Computed values

Q: What does rigid-ion Morse (force field) give for Mg2GeSiO6 (R3) (-1.2% biaxial strain in the (0001) plane)?
A: The strain energy is 4.352 meV per atom and the ⟨σ∥⟩ (tension positive) is -6.185 GPa.

Task: estimate the GGA-PBEsol result for tetragonal SrBaRu₂O₆ (No. 123) (-1% biaxial strain in the (001) plane) (remark: doubtful).
Answer: strain energy 3.463 meV per atom

Task: estimate the r²SCAN result for tetragonal ordered AlAs₀.₅P₀.₅ (No. 115) (-1.5% uniaxial strain along [110]).
Answer: strain energy 1.314 meV per atom and uniaxial stress (tension positive) -1.259 GPa

Task: estimate the PET-MAD-S 1.6 (machine-learned potential) result for Mg4GeSiO8 (P3m1) (-1.6% uniaxial strain along [0001]).
Answer: strain energy 2.665 meV per atom and uniaxial stress (tension positive) -4.947 GPa

Q: What does PET-MAD-S 1.6 (machine-learned potential) give for trigonal BaSi2 (P-3m1) (-3% biaxial strain in the (0001) plane)?
A: The strain energy is 15.65 meV per atom and the ⟨σ∥⟩ (tension positive) is -3.675 GPa.

Task: estimate the CHGNet 0.3.0 (machine-learned potential) result for an ultrathin sheet of copper indium phosphorus selenide (-2% uniaxial strain along a shortest lattice vector).
Answer: strain energy -14.02 meV per atom and uniaxial stress as force per unit width (positive for tension) 0.146 N/m

Task: estimate the PET-OMAD-S (machine-learned potential) result for C15b Laves phase MgCu₄Sn (+1.5% uniaxial strain along [110]).
Answer: strain energy 1.326 meV per atom and uniaxial stress (tension positive) 1.964 GPa

Q: What does LDA give for cubic ordered Zn₀.₂₅Cd₀.₇₅Te (No. 215) (-2.4% uniaxial strain along [110])?
A: The strain energy is 3.036 meV per atom and the uniaxial stress (tension positive) is -1.197 GPa.

Task: estimate the non-SCC DFTB (tight binding) result for beta-quartz silicon(IV) oxide (+1.5% shear strain between [1-100] and [11-20]).
Answer: strain energy 0.508 meV per atom and σ_shear 0.838 GPa

Q: What does Stillinger-Weber (force field) give for CdZnTeSe (R3m) (+1.2% shear strain between [1-100] and [0001])?
A: The strain energy is 0.321 meV per atom and the σ_shear is 0.302 GPa.

Q: What does MACE-MPA-0 (machine-learned potential) give for monoclinic ordered Ge₂.₅Si₀.₅N₄ (No. 6) (-0.5% uniaxial strain along [010])?
A: The strain energy is 0.306 meV per atom and the uniaxial stress (tension positive) is -1.603 GPa.

Q: What does GGA-PBEsol give for orthorhombic AuTe₂I (No. 51) (+3% biaxial strain in the (010) plane)?
A: The strain energy is 9.521 meV per atom and the ⟨σ∥⟩ (tension positive) is 1.665 GPa.

Q: What does GGA-PBEsol give for orthorhombic NbMoRuCo (No. 47) (-2.4% biaxial strain in the (001) plane) (remark: doubtful)?
A: The strain energy is 13.69 meV per atom.

Task: estimate the PET-MAD-S 1.6+D3(BJ) (machine-learned potential) result for cubic ordered Al₀.₇₅Sc₀.₂₅N (No. 215) (+1.6% uniaxial strain along [110], other dimensions held).
Answer: strain energy 2.908 meV per atom and uniaxial stress (tension positive) 5.147 GPa

Task: estimate the GFN1-xTB (tight binding) result for wurtzite beryllium selenide (No. 186) (+3% biaxial strain in the (0001) plane).
Answer: strain energy 20.30 meV per atom and ⟨σ∥⟩ (tension positive) 5.981 GPa

Task: estimate the GFN1-xTB (tight binding) result for alpha-trisilicon tetranitride (-1.5% uniaxial strain along [0001]).
Answer: strain energy 2.160 meV per atom and uniaxial stress (tension positive) -4.121 GPa

Task: estimate the PET-OMat-S (machine-learned potential) result for monoclinic Hf₂Ti₅IrSi₈ (No. 6) (+1.2% biaxial strain in the (010) plane).
Answer: strain energy 3.485 meV per atom and ⟨σ∥⟩ (tension positive) 2.899 GPa

Task: estimate the PBE+D3(BJ) result for trigonal ZrSnSe₄ (No. 164) (+2.4% biaxial strain in the (0001) plane, other dimensions held).
Answer: strain energy 10.87 meV per atom and ⟨σ∥⟩ (tension positive) 2.947 GPa

Task: estimate the PET-OMAD-S (machine-learned potential) result for rhombohedral Li₂BiSbO₆ (No. 146) (-0.8% biaxial strain in the (0001) plane).
Answer: strain energy 1.292 meV per atom and ⟨σ∥⟩ (tension positive) -2.148 GPa

Q: What does PBEsol+D3(BJ) give for 1T-SnSe2 (P-3m1) (-1% biaxial strain in the (0001) plane)?
A: The strain energy is 1.777 meV per atom and the ⟨σ∥⟩ (tension positive) is -1.201 GPa.

Q: What does r²SCAN give for calcite-type zinc(II) carbonate (+1.6% biaxial strain in the (0001) plane)?
A: The strain energy is 4.375 meV per atom and the ⟨σ∥⟩ (tension positive) is 4.628 GPa.

Task: estimate the PBEsol+D3 result for 1T-SnSSe (+3.6% uniaxial strain along [11-20]).
Answer: strain energy 8.708 meV per atom and uniaxial stress (tension positive) 3.195 GPa

Q: What does Stillinger-Weber (force field) give for tetragonal ordered Cd₀.₅Hg₀.₅Te (No. 115) (-1% uniaxial strain along [100])?
A: The strain energy is 0.504 meV per atom and the uniaxial stress (tension positive) is -0.477 GPa.

Q: What does GGA-PBEsol give for rhombohedral ordered NaCl₀.₈Br₀.₂ (No. 166) (+2.4% biaxial strain in the (11-20) plane)?
A: The strain energy is 3.654 meV per atom and the ⟨σ∥⟩ (tension positive) is 1.040 GPa.